We ran DFT (PBEsol) on a (010)-oriented ordered Sn₀.₅Si₀.₅O₂ surface in Cmmm, no. 65 (6.4 Å slab) and found that its electron affinity χ is 5.9 eV.

When a (112̄0)-oriented Ca₂NH surface in P3̄m1, no. 164 (3.5 Å slab) is calculated with PBEsol+D3, the electron affinity χ is 1.2 eV.

When a (110)-oriented cubic InP surface in F4̄3m, no. 216 (16.6 Å slab) is calculated with r2SCAN+rVV10, the electron affinity χ is 4.0 eV. Experimentally, the (110) surface of InP (F-43m) has an electron affinity of 4.38 eV (single crystal, (110) face, photoelectric threshold minus gap).

We ran HSE06@PBE on a two-dimensional structure of WSeS in P3̄m1, no. 164 (N = 2 layers) and found that its electron affinity χ is 4.0 eV.